{"formula": "transfer of one hydrogen atom from CH₃OH* to the surface, leaving CH₂OH*, on Ir(111) initially covered with 1.9 Cp rings/nm²", "case": "1.61 nm² cell", "xc": "RPBE//rev-vdW-DF2", "remark": "the layer has a lower arrangement that the search missed", "E_TS − E_IS, with the adsorbed reactant as initial state [eV]": 1.01, "reverse barrier referenced to the products adsorbed separately [eV]": 0.77}
{"formula": "reaction Ru(acac)2(CO)2* → Ru(acac)(CO)2* + acac* on Ru(10-11)", "case": "acac: acetylacetonate", "xc": "rev-vdW-DF2", "remark": "this method missed its lab check", "E_TS − E_IS, with the adsorbed reactant as initial state [eV]": 0.17, "saddle-point energy with respect to the gaseous reactant [eV]": -4.40}
{"formula": "reaction Rh(MeCp)(chd)* → Rh(MeCp)* + chd* on Rh(211) precovered with 7.9 NH per nm²", "case": "1.78 nm² cell, chd: 1,3-cyclohexadiene", "xc": "r2SCAN+rVV10//rev-vdW-DF2", "remark": "the same calculation in rev-vdW-DF2 missed its lab check on clean surfaces' barriers; DFT didn't follow the whole path; the slab's lower magnetic state isn't used", "E_TS − E_IS, with the adsorbed reactant as initial state [eV]": 1.66, "saddle-point energy with respect to the gaseous reactant [eV]": 0.41}